First-principles data

At the HSE level, La5YC3Se3 in Cm (remark: doubtful: the cell and its end members may not have kept one structure) shows a ΔE_mix vs. R-3m Y2CSe and R-3m La2CSe of 14.29 meV per atom.